Calculated properties

## C24H38N6O4P2PdS4 (P-1)
r2SCAN+rVV10 shifted to the HSE06 gap results
optical absorption edge at 1 μm⁻¹ (direct transitions only): 3.78 eV
calculated energy difference ΔE (absorption onset minus band gap): 0.53 eV
optical absorption edge at 10 μm⁻¹ (direct transitions only): 4.01 eV
coefficient of direct absorption for 589 nm light: 0.00 per μm
maximum theoretical PV efficiency for a 0.5-micrometer-thick absorber (direct absorption only): 0.5 %

## chopinite Mg<sub>3</sub>O<sub>8</sub>P<sub>2</sub> (P2<sub>1</sub>/c)
r2SCAN shifted to the HSE06 gap results
optical absorption edge at 1 μm⁻¹ (direct transitions only): 7.72 eV
calculated energy difference ΔE (absorption onset minus band gap): 0.67 eV
optical absorption edge at 10 μm⁻¹ (direct transitions only): 8.63 eV
coefficient of direct absorption for 589 nm light: 0.00 per μm
maximum theoretical PV efficiency for a 0.5-micrometer-thick absorber (direct absorption only): 0.0 %

## Cl<sub>4</sub>CsK<sub>2</sub>Li (Cmcm)
r2SCAN+rVV10 shifted to the HSE06 gap results
optical absorption edge at 1 μm⁻¹ (direct transitions only): 6.56 eV
calculated energy difference ΔE (absorption onset minus band gap): 0.08 eV
optical absorption edge at 10 μm⁻¹ (direct transitions only): 7.28 eV
coefficient of direct absorption for 589 nm light: 0.00 per μm
maximum theoretical PV efficiency for a 0.5-micrometer-thick absorber (direct absorption only): 0.0 %

## Nd<sub>2</sub>O<sub>13</sub>Te<sub>2</sub>W<sub>2</sub> (P-1)
r2SCAN shifted to the HSE06 gap results
remark: 4f levels left out
optical absorption edge at 1 μm⁻¹ (direct transitions only): 4.69 eV
calculated energy difference ΔE (absorption onset minus band gap): 0.12 eV
optical absorption edge at 10 μm⁻¹ (direct transitions only): 4.97 eV
coefficient of direct absorption for 589 nm light: 0.00 per μm
maximum theoretical PV efficiency for a 0.5-micrometer-thick absorber (direct absorption only): 0.0 %